First-principles data

At the DFT-LDA level, a neutral barium antisite on the strontium site (Ba_Sr) in ordered Ba0.5Sr0.25Ca0.25 (space group P4mm) (32-atom supercell, referenced to the pure elements) (remark: doubtful: it includes the strain energy of another functional's geometry) shows a formation energy E_f of -0.06 eV. At the GGA-PBEsol level, neutral argon at an interstitial site (Ar_i) in K-Mg-Bi compound KMgBi (space group P4/nmm) (24-atom supercell, referenced to the pure elements) shows a formation energy E_f of 1.09 eV. At the MACE-MPA-0 (machine-learned potential) level, a neutral bismuth monovacancy (V_Bi) in Ca-Mn-Bi compound CaMn2Bi2 (space group P-3m1) (30-atom supercell, referenced to the pure elements) shows a formation energy E_f of 2.00 eV. At the PET-OMAD-S (machine-learned potential) level, a neutral cadmium antisite on the zinc site (Cd_Zn) (site 1 of 3) in cadmium mercury zinc selenide (Cd4HgZn3Se8) (space group Cm) (32-atom supercell, referenced to the pure elements) shows a formation energy E_f of 0.20 eV. According to HSE, a neutral Hg vacancy in CdHgSeTe (space group R3m) (28-atom cell, from the pure elements) (remark: doubtful: it includes the strain energy of another functional's geometry) has a formation energy E_f of 2.74 eV. According to r²SCAN, a neutral palladium monovacancy (V_Pd) (site 2 of 4) in Pd-In compound Pd7In3 (space group C2/m) (supercell size: 30 atoms, chemical potential limit: Pd-rich) has a formation energy E_f of 1.10 eV. At the GGA-PBEsol level, a neutral Li vacancy in LiAg3Br4 (space group I-42m) (32-atom cell, from the pure elements) shows a formation energy E_f of 3.15 eV. According to r²SCAN, a neutral rhodium monovacancy (V_Rh) in Zr-Mo-Rh compound Zr2MoRh (space group P4/mmm) (32-atom supercell, referenced to the pure elements) has a formation energy E_f of 2.41 eV.